First-principles data

With ωB97M-V/SMD//B3LYP-D4, we obtain for water-induced Ge–Si bond scission in aqueous Ge(SiH3)3-SiH3 (a molecular model of SiGe) (3 further explicit waters, in pure water, direct path with no adduct) (remark: this method missed its lab check) an Eel(reactant complex) − Eel(separated reactants) of -19.7 kJ/mol, an electronic energy of the transition state relative to the separated reactants (Ge-O forms, Ge-Si breaks and H transfer) of 173.2 kJ/mol and an electronic energy of the post-reaction complex with respect to the separated reactants of 7.2 kJ/mol.

Calculations on the aqueous cleavage of the Si-H bond of SiH2(GeH3)-H (a cluster model of SiGe) by F⁻ (3 further explicit waters, etchant at 1 mol/L, associative path) with ωB97M-V/SMD//B3LYP-D4 (remark: this method missed its lab check) yield an Eel(reactant complex) − Eel(separated reactants) of -19.2 kJ/mol, an electronic energy change from the separated reactants to the first transition state (forming the Si-F bond) of -6.1 kJ/mol, an electronic energy change on forming the intermediate adduct from the isolated reactants of -14.0 kJ/mol, a ΔE‡_elec (separated reactants → TS2, Si–H bond rupture with H transfer) of 63.0 kJ/mol and an electronic energy of the post-reaction complex with respect to the separated reactants of -62.5 kJ/mol.

With ωB97M-V/SMD//B3LYP-D4, we obtain for the aqueous cleavage of the B-O bond of [B(OH)F2-OSiH3]⁻ (a cluster model of borosilicate glass) by HF (3 further explicit waters, etchant at 1 mol/L, dissociative path) (remark: this method missed its lab check) an Eel(reactant complex) − Eel(separated reactants) of -39.6 kJ/mol, an electronic energy of the first transition state relative to the separated reactants (B-O breaks and H transfer) of 17.1 kJ/mol, an electronic energy of the intermediate relative to the separated reactants (with the bond broken and nothing in its place) of 16.2 kJ/mol and an electronic energy of the post-reaction complex with respect to the separated reactants of -55.9 kJ/mol.

With ωB97M-V/SMD//B3LYP-D4, we obtain for the aqueous cleavage of the Si-Si bond of SiH(NH2)2-SiH3 (a cluster model of silicon-rich nitride) by HF2⁻ (3 further explicit waters, etchant at 1 mol/L, associative path) (remark: this method missed its lab check) an Eel(reactant complex) − Eel(separated reactants) of -36.8 kJ/mol, an electronic energy change from the separated reactants to the first transition state (forming the Si-F bond) of -40.4 kJ/mol, an electronic energy of adduct IM1 with respect to the separated reactants of -98.6 kJ/mol, an electronic energy of the second transition state (formation of the Si–F bond) with respect to the isolated reactants of -55.6 kJ/mol, an INT2 (adduct) electronic energy relative to infinitely separated reactants of -82.9 kJ/mol and an electronic energy of the third transition state relative to the separated reactants (Si-Si breaks) of -60.3 kJ/mol.

With ωB97M-V/SMD//B3LYP-D4, we obtain for the aqueous oxidation of the Si-C bond of SiF3-CH3 (a cluster model of a low-k organosilicate) by H2SO5 (3 further explicit waters, etchant at 1 mol/L, its parts already together, multistep oxidation) (remark: this method missed its lab check) an Eel(reactant complex) − Eel(separated reactants) of -16.4 kJ/mol, an electronic energy of TS1 (Si–O bond formation and H transfer) relative to the separated reactants of 21.3 kJ/mol, an electronic energy change on forming the intermediate adduct from the isolated reactants of 13.2 kJ/mol and an electronic energy of the post-reaction complex with respect to the separated reactants of -364.2 kJ/mol.

With ωB97M-V/SMD//B3LYP-D4, we obtain for the aqueous oxidation of the Si-Si bond of SiH3-SiH3 (a cluster model of silicon) by H2O2 with H3O⁺ (3 further explicit waters, etchant at 1 mol/L, its parts already together, one-step oxidation) (remark: this method missed its lab check) an Eel(reactant complex) − Eel(separated reactants) of -15.9 kJ/mol, an electronic energy of the transition state relative to the separated reactants (2 Si-O bonds form, Si-Si breaks, O-O breaks and 3 H transfers) of 98.7 kJ/mol and an electronic energy of the post-reaction complex with respect to the separated reactants of -536.7 kJ/mol.

With ωB97M-V/SMD//B3LYP-D4, we obtain for the aqueous cleavage of the Ge-O bond of Ge(OH)3-OGe(OH)3 (a cluster model of GeO2) by NH3 (3 further explicit waters, etchant at 1 mol/L, associative path) (remark: this method missed its lab check) an Eel(reactant complex) − Eel(separated reactants) of -70.2 kJ/mol, an electronic energy change from the separated reactants to the first transition state (forming the Ge-N bond) of -51.8 kJ/mol, an electronic energy of adduct IM1 with respect to the separated reactants of -86.8 kJ/mol, an electronic energy of the second transition state (formation of the Ge–O bond) with respect to the isolated reactants of -50.1 kJ/mol, an INT2 (adduct) electronic energy relative to infinitely separated reactants of -66.0 kJ/mol and an electronic energy of TS3 (2 H transfers) relative to the separated reactants of -28.4 kJ/mol.

With ωB97M-V/SMD//B3LYP-D4, we obtain for the aqueous cleavage of the Si-Ge bond of SiH2(GeH3)-GeH3 (a cluster model of SiGe) by H2F3⁻ (3 further explicit waters, etchant at 1 mol/L, associative path) (remark: this method missed its lab check) an Eel(reactant complex) − Eel(separated reactants) of -25.6 kJ/mol, a TS1 electronic energy relative to infinitely separated reactants (Si-F bond forming, 2 H transfers) of 10.1 kJ/mol, an electronic energy of adduct IM1 with respect to the separated reactants of -1.7 kJ/mol, a ΔE_elec of INT2 (bond broken, new group on the center) vs. separated reactants of 24.0 kJ/mol, an electronic energy of TS3 (4 H transfers) relative to the separated reactants of 43.0 kJ/mol and an electronic energy of the post-reaction complex with respect to the separated reactants of -101.4 kJ/mol.

Calculations on TaO(OH)2–OTaO(OH)2 + H3O⁺(aq) (Ta–O acid hydrolysis, Ta2O5 cluster model) (3 further explicit waters, etchant at 1 mol/L, hydrolysis) with ωB97M-V/SMD//B3LYP-D4 (remark: this method missed its lab check; includes the metal's uptake of water; the metal may hold too few waters; forms with a further bridge, which can be much lower, were left out) yield an Eel(reactant complex) − Eel(separated reactants) of -158.1 kJ/mol, a ΔE_elec(TS, Ta–O cleavage) vs. separated reactants of -80.8 kJ/mol and an electronic energy of the post-reaction complex with respect to the separated reactants of -83.1 kJ/mol.

With ωB97M-V/SMD//B3LYP-D4, we obtain for Si–H oxidation in Si(SiH3)3–H (Si cluster model) by CH3CO3H(aq) (3 further explicit waters, etchant at 1 mol/L, one-step oxidation) (remark: this method missed its lab check) an Eel(reactant complex) − Eel(separated reactants) of -29.7 kJ/mol and an electronic energy of the post-reaction complex with respect to the separated reactants of -443.7 kJ/mol.

Calculations on the cleavage of the Si–C bond in Si(OH)3-CH2SiH3 (model cluster for SiC or SiCO) by aqueous HF2⁻ (no further explicit waters, etchant at 1 mol/L, associative path) with ωB97M-V/SMD//B3LYP-D4 (remark: this method missed its lab check; with so few waters the separated reactants lie too high, so the etchant seems too reactive) yield an Eel(reactant complex) − Eel(separated reactants) of -46.4 kJ/mol, an electronic energy change from the separated reactants to the first transition state (forming the Si-F bond) of -11.6 kJ/mol, an electronic energy change on forming the intermediate adduct from the isolated reactants of -31.3 kJ/mol, an electronic energy ΔEel of the second TS (H transfer with rupture of the Si–C bond) referenced to the infinitely separated reactants of 78.6 kJ/mol and an electronic energy of the post-reaction complex with respect to the separated reactants of -158.5 kJ/mol.

Calculations on the aqueous cleavage of the Sn-O bond of Sn(OH)3-OGa(OH)2(H2O) (a cluster model of an oxide of In, Ga, Zn or Sn, such as IGZO or ITO) by OH⁻ (3 further explicit waters, etchant at 1 mol/L, hydrolysis) with ωB97M-V/SMD//B3LYP-D4 (remark: this method missed its lab check; includes the metal's uptake of water; the metal may hold too few waters; forms with a further bridge, which can be much lower, were left out) yield an Eel(reactant complex) − Eel(separated reactants) of -204.3 kJ/mol, a ΔE_elec(TS, Sn–O cleavage) vs. separated reactants of -163.0 kJ/mol and an electronic energy of the post-reaction complex with respect to the separated reactants of -190.4 kJ/mol.

With ωB97M-V/SMD//B3LYP-D4, we obtain for the aqueous-phase H2O2 oxidation of the Si-Si bond in SiF2-Si on a silicon (100) surface modeled by an edge of a ten-atom silicon cage with H termination (3 further explicit waters, etchant at 1 mol/L, multistep oxidation) (remark: this method missed its lab check) an Eel(reactant complex) − Eel(separated reactants) of -31.7 kJ/mol, an electronic energy of TS1 (Si–O bond formation and H transfer) relative to the separated reactants of -18.5 kJ/mol, an electronic energy change on forming the intermediate adduct from the isolated reactants of -24.3 kJ/mol, an electronic energy of the second transition state relative to the separated reactants (Si-O forms, Si-Si breaks, O-O breaks and H transfer) of -1.0 kJ/mol and an electronic energy of the post-reaction complex with respect to the separated reactants of -548.8 kJ/mol.

Calculations on the aqueous oxidation of the Si-H bond of Si(OH)-H on an edge of a ten-atom cage cut from silicon and capped with H, as on a (100) face (a cluster model of silicon) by peracetic acid (3 further explicit waters, etchant at 1 mol/L, multistep oxidation) with ωB97M-V/SMD//B3LYP-D4 (remark: this method missed its lab check) yield an Eel(reactant complex) − Eel(separated reactants) of -43.3 kJ/mol, a TS1 electronic energy relative to infinitely separated reactants (Si-O bond forming, 3 H transfers) of 15.7 kJ/mol, an electronic energy change on forming the intermediate adduct from the isolated reactants of -26.3 kJ/mol, an electronic energy of the second transition state relative to the separated reactants (H-O forms, Si-H breaks, O-O breaks and 3 H transfers) of 36.4 kJ/mol and an electronic energy of the post-reaction complex with respect to the separated reactants of -496.6 kJ/mol.

Calculations on the aqueous cleavage of the Si-N bond of SiF3-NHSiH3 (a cluster model of silicon nitride) by H2PO4⁻ (3 further explicit waters, etchant at 1 mol/L, associative path) with ωB97M-V/SMD//B3LYP-D4 (remark: this method missed its lab check) yield an Eel(reactant complex) − Eel(separated reactants) of -36.1 kJ/mol, an electronic energy change from the separated reactants to the first transition state (forming the Si-O bond) of -32.6 kJ/mol, an electronic energy of adduct IM1 with respect to the separated reactants of -82.7 kJ/mol, an electronic energy of TS2 (2 H transfers) relative to the separated reactants of -38.7 kJ/mol, an INT2 (adduct) electronic energy relative to infinitely separated reactants of -80.8 kJ/mol and an electronic energy of the third transition state relative to the separated reactants (Si-O forms and H transfer) of -60.0 kJ/mol.

Calculations on the wet-etch step in which aqueous H3O⁺ hydrolyzes the Si-C bond of a Si(OH)3-CH2SiH3 cluster representing SiC or SiCO (1 further explicit water, etchant at 1 mol/L, dissociative path) with ωB97M-V/SMD//B3LYP-D4 (remark: this method missed its lab check; with so few waters the separated reactants lie too high, so the etchant seems too reactive) yield an Eel(reactant complex) − Eel(separated reactants) of -36.2 kJ/mol, an electronic energy of the first transition state relative to the separated reactants (H transfer) of 100.4 kJ/mol, an electronic energy of the first intermediate relative to the separated reactants (with the bond whole) of 69.2 kJ/mol, an electronic energy of the second intermediate relative to the separated reactants (with the bond broken and nothing in its place) of 48.3 kJ/mol and an electronic energy of the post-reaction complex with respect to the separated reactants of -85.6 kJ/mol.

Calculations on the aqueous cleavage of the Ge-Si bond of Ge(OH)3-SiH3 (a cluster model of SiGe) by water (3 further explicit waters, in pure water, associative path) with ωB97M-V/SMD//B3LYP-D4 (remark: this method missed its lab check) yield an Eel(reactant complex) − Eel(separated reactants) of -36.5 kJ/mol, a TS1 electronic energy relative to infinitely separated reactants (Ge-O bond forming, 2 H transfers) of 33.1 kJ/mol, an electronic energy of adduct IM1 with respect to the separated reactants of 26.2 kJ/mol, an electronic energy of TS2 (Ge-Si bond cleavage) relative to the separated reactants of 125.5 kJ/mol, a ΔE_elec of INT2 (bond broken, new group on the center) vs. separated reactants of 119.7 kJ/mol and an electronic energy of TS3 (2 H transfers) relative to the separated reactants of 125.1 kJ/mol.

Calculations on the wet-etch step in which HBr in water breaks the W-O bond of the WO3 cluster model WO2(OH)-OWO2OH (3 further explicit waters, etchant at 1 mol/L, its parts already together, a path on which the metal first binds the new group) with ωB97M-V/SMD//B3LYP-D4 (remark: this method missed its lab check; includes the metal's uptake of water; the metal may hold too few waters; forms with a further bridge, which can be much lower, were left out) yield an Eel(reactant complex) − Eel(separated reactants) of -85.7 kJ/mol, an electronic energy change from the separated reactants to the first transition state (forming the W-Br bond) of -46.2 kJ/mol, an electronic energy of the pre-cleavage intermediate bearing a new non-water ligand on the metal, referenced to the free reactants of -95.7 kJ/mol, an electronic energy of TS2 (W-O bond cleavage) relative to the separated reactants of -61.7 kJ/mol and an electronic energy of the post-reaction complex with respect to the separated reactants of -79.9 kJ/mol.

With ωB97M-V/SMD//B3LYP-D4, we obtain for the oxidation of the Ge–Si bond in the SiGe cluster model Ge(SiH3)(OH)2-SiH3 by H2O2 in aqueous solution (3 further explicit waters, etchant at 1 mol/L, multistep oxidation) (remark: this method missed its lab check) an Eel(reactant complex) − Eel(separated reactants) of -47.6 kJ/mol, a TS1 electronic energy relative to infinitely separated reactants (Si-O bond forming, 2 H transfers) of 22.8 kJ/mol, an electronic energy of the first intermediate relative to the separated reactants (with the bond whole) of 17.2 kJ/mol, an electronic energy of TS2 (Ge-Si bond cleavage) relative to the separated reactants of 18.0 kJ/mol, an electronic energy of the second intermediate relative to the separated reactants (with the bond broken and nothing in its place) of -32.4 kJ/mol and an electronic energy of the third transition state relative to the separated reactants (Ge-O forms, O-O breaks and 2 H transfers) of 15.2 kJ/mol.

With ωB97M-V/SMD//B3LYP-D4, we obtain for the aqueous oxidation of the Si-Si bond of Si(SiH3)3-SiH3 (a cluster model of silicon) by peracetic acid (3 further explicit waters, etchant at 1 mol/L, one-step oxidation) (remark: this method missed its lab check) an Eel(reactant complex) − Eel(separated reactants) of -26.9 kJ/mol, an electronic energy of the transition state relative to the separated reactants (2 Si-O bonds form, Si-Si breaks, O-O breaks and 3 H transfers) of 51.6 kJ/mol and an electronic energy of the post-reaction complex with respect to the separated reactants of -506.4 kJ/mol.

Calculations on the aqueous cleavage of the Sn-O bond of Sn(OH)3-OSn(OH)3 (a cluster model of SnO2) by H2SO4 (3 further explicit waters, etchant at 1 mol/L, its parts already together, a path on which the metal first binds the new group) with ωB97M-V/SMD//B3LYP-D4 (remark: this method missed its lab check; includes the metal's uptake of water; the metal may hold too few waters; forms with a further bridge, which can be much lower, were left out) yield an Eel(reactant complex) − Eel(separated reactants) of -186.4 kJ/mol, an electronic energy change from the separated reactants to the first transition state (forming the Sn-O bond) of -172.3 kJ/mol, a relative electronic energy of IM1 with the bond uncleaved and a new non-water group on the metal center (separated reactants as zero) of -231.3 kJ/mol, a TS2 electronic energy (H transfer, vs. free reactants) of -171.3 kJ/mol, a relative electronic energy of intermediate 2 with the bond uncleaved and a new ligand other than water at the metal center (separated reactants = 0) of -175.0 kJ/mol and a ΔE(TS3, Sn–O cleavage) relative to isolated reactants of -169.1 kJ/mol.

With ωB97M-V/SMD//B3LYP-D4, we obtain for the aqueous cleavage of the Ga-As bond of GaCl2(H2O)-AsH2 (a cluster model of GaAs) by water (3 further explicit waters, in pure water, hydrolysis) (remark: this method missed its lab check; includes the metal's uptake of water; the metal may hold too few waters) an Eel(reactant complex) − Eel(separated reactants) of -48.7 kJ/mol, an electronic energy of the first transition state relative to the separated reactants (H transfer) of 25.3 kJ/mol, an electronic energy of the intermediate relative to the separated reactants (with the bond whole and no new group other than water on the metal) of -4.9 kJ/mol, an electronic energy of TS2 (Ga-As bond cleavage) relative to the separated reactants of 6.9 kJ/mol and an electronic energy of the post-reaction complex with respect to the separated reactants of -31.4 kJ/mol.

Calculations on Si–N bond cleavage in the silicon oxynitride cluster model Si(OSiH3)2(NH2)-NHSiH3 by HF2⁻ in aqueous solution (3 further explicit waters, etchant at 1 mol/L, associative path) with ωB97M-V/SMD//B3LYP-D4 (remark: this method missed its lab check) yield an Eel(reactant complex) − Eel(separated reactants) of -36.0 kJ/mol, an electronic energy change from the separated reactants to the first transition state (forming the Si-F bond) of -36.5 kJ/mol, an electronic energy of adduct IM1 with respect to the separated reactants of -114.1 kJ/mol, an electronic energy of the second transition state (formation of the Si–F bond) with respect to the isolated reactants of -67.8 kJ/mol, an INT2 (adduct) electronic energy relative to infinitely separated reactants of -113.1 kJ/mol and an E_elec(TS3, H transfer) − ΣE_elec(isolated reactants) of -79.8 kJ/mol.

Calculations on the aqueous cleavage of the Si-Si bond of Si(BH3⁻)(SiH3)(OH)-SiH3 (a cluster model of silicon with boron) by water (3 further explicit waters, in pure water, direct path with no adduct) with ωB97M-V/SMD//B3LYP-D4 (remark: this method missed its lab check) yield an Eel(reactant complex) − Eel(separated reactants) of -31.7 kJ/mol, an electronic energy of the first transition state relative to the separated reactants (Si-O forms and Si-Si breaks) of 64.0 kJ/mol, a ΔE_elec(separated reactants → IM, bond cleaved, new group on the centre) of 48.4 kJ/mol, an electronic energy of TS2 (2 H transfers) relative to the separated reactants of 51.7 kJ/mol and an electronic energy of the post-reaction complex with respect to the separated reactants of -111.7 kJ/mol.

Calculations on the wet-etch step in which aqueous HF2⁻ breaks the Si-N bond of the SiCN cluster model Si(OH)3-NHCH3 (3 further explicit waters, etchant at 1 mol/L, associative path) with ωB97M-V/SMD//B3LYP-D4 (remark: this method missed its lab check) yield an Eel(reactant complex) − Eel(separated reactants) of -73.5 kJ/mol, an electronic energy change from the separated reactants to the first transition state (forming the Si-F bond) of -61.4 kJ/mol, an electronic energy change on forming the intermediate adduct from the isolated reactants of -121.7 kJ/mol, an electronic energy of TS2 (Si-N bond cleavage) relative to the separated reactants of -100.6 kJ/mol and an electronic energy of the post-reaction complex with respect to the separated reactants of -135.3 kJ/mol.

With ωB97M-V/SMD//B3LYP-D4, we obtain for the aqueous Si–H cleavage reaction between H3PO4 and Si(OSiH3)3-H (a molecular model of the native oxide layer on Si) (3 further explicit waters, etchant at 1 mol/L, associative path) (remark: this method missed its lab check) an Eel(reactant complex) − Eel(separated reactants) of -33.2 kJ/mol, an electronic energy of TS1 (Si–O bond formation and H transfer) relative to the separated reactants of -3.2 kJ/mol, an electronic energy change on forming the intermediate adduct from the isolated reactants of -8.8 kJ/mol, a ΔE‡_elec (separated reactants → TS2, Si–H bond rupture with H transfer) of 44.0 kJ/mol and an electronic energy of the post-reaction complex with respect to the separated reactants of -111.0 kJ/mol.

Calculations on the aqueous cleavage of the Ge-Si bond of Ge(SiH3)(OH)2-SiH3 (a cluster model of SiGe) by HCl (3 further explicit waters, etchant at 1 mol/L, its parts already together, direct path with no adduct) with ωB97M-V/SMD//B3LYP-D4 (remark: this method missed its lab check) yield an Eel(reactant complex) − Eel(separated reactants) of -53.8 kJ/mol, an electronic energy of the first transition state relative to the separated reactants (Ge-Cl forms and Ge-Si breaks) of 89.6 kJ/mol, a ΔE_elec(separated reactants → IM, bond cleaved, new group on the centre) of 88.6 kJ/mol, an electronic energy of TS2 (2 H transfers) relative to the separated reactants of 97.5 kJ/mol and an electronic energy of the post-reaction complex with respect to the separated reactants of -69.0 kJ/mol.

With ωB97M-V/SMD//B3LYP-D4, we obtain for the reaction of Si(NH2)2(OH)-NH2 (SiN cluster model) with liquid water to break the Si-N bond (3 further explicit waters, in pure water, associative path) (remark: this method missed its lab check) an Eel(reactant complex) − Eel(separated reactants) of -39.0 kJ/mol, a TS1 electronic energy relative to infinitely separated reactants (Si-O bond forming, 2 H transfers) of 10.7 kJ/mol, an electronic energy change on forming the intermediate adduct from the isolated reactants of -72.9 kJ/mol, an electronic energy of TS2 (Si-N bond cleavage) relative to the separated reactants of -59.2 kJ/mol and an electronic energy of the post-reaction complex with respect to the separated reactants of -115.5 kJ/mol.

With ωB97M-V/SMD//B3LYP-D4, we obtain for the aqueous H3PO4 etch step on SiN_x (cage cluster Si4(NH)6, Si-N bond broken at corner Si(NH2)-NH, other corners H-passivated) (3 further explicit waters, etchant at 1 mol/L, direct path with no adduct) (remark: this method missed its lab check) an Eel(reactant complex) − Eel(separated reactants) of -78.5 kJ/mol, an electronic energy of the transition state relative to the separated reactants (Si-O forms and Si-N breaks) of -67.7 kJ/mol and an electronic energy of the post-reaction complex with respect to the separated reactants of -218.1 kJ/mol.

With ωB97M-V/SMD//B3LYP-D4, we obtain for the aqueous cleavage of the Ge-Si bond of GeH-Si at a corner of a ten-atom cage cut from silicon and capped with H, as on a (111) face, with Si elsewhere (a cluster model of SiGe) by F⁻ (3 further explicit waters, etchant at 1 mol/L, direct path with no adduct) (remark: this method missed its lab check) an Eel(reactant complex) − Eel(separated reactants) of -28.9 kJ/mol, an electronic energy of the first transition state relative to the separated reactants (Ge-F forms, Ge-O forms and Ge-Si breaks) of 106.9 kJ/mol, a ΔE_elec(separated reactants → IM, bond cleaved, new group on the centre) of 94.6 kJ/mol, a TS2 electronic energy (H transfer, vs. free reactants) of 119.6 kJ/mol and an electronic energy of the post-reaction complex with respect to the separated reactants of 15.1 kJ/mol.

Calculations on the aqueous cleavage of the Si-O bond of Si(SiH3)3-OH (a cluster model of silicon) by F⁻ (3 further explicit waters, etchant at 1 mol/L, associative path) with ωB97M-V/SMD//B3LYP-D4 (remark: this method missed its lab check) yield an Eel(reactant complex) − Eel(separated reactants) of -46.9 kJ/mol, an electronic energy change from the separated reactants to the first transition state (forming the Si-F bond) of -27.2 kJ/mol, an electronic energy change on forming the intermediate adduct from the isolated reactants of -34.8 kJ/mol, a TS2 electronic energy referenced to the free reactants (Si-O bond-breaking step involving 2 H transfers) of 19.7 kJ/mol and an electronic energy of the post-reaction complex with respect to the separated reactants of -33.5 kJ/mol.

Calculations on the aqueous cleavage of the Zn-O bond of Zn(OH)(H2O)2-OGa(OH)2(H2O) (a cluster model of an oxide of In, Ga, Zn or Sn, such as IGZO or ITO) by HF with H3O⁺ (3 further explicit waters, etchant at 1 mol/L, its parts already together, a path on which the metal first binds the new group) with ωB97M-V/SMD//B3LYP-D4 (remark: this method missed its lab check; includes the metal's uptake of water; the metal may hold too few waters; forms with a further bridge, which can be much lower, were left out) yield an Eel(reactant complex) − Eel(separated reactants) of -157.5 kJ/mol, an electronic energy change from the separated reactants to the first transition state (forming the Zn-F bond) of -138.2 kJ/mol, an electronic energy of the pre-cleavage intermediate bearing a new non-water ligand on the metal, referenced to the free reactants of -158.0 kJ/mol, an electronic energy of TS2 (Zn-O bond cleavage) relative to the separated reactants of -138.8 kJ/mol and an electronic energy of the post-reaction complex with respect to the separated reactants of -149.3 kJ/mol.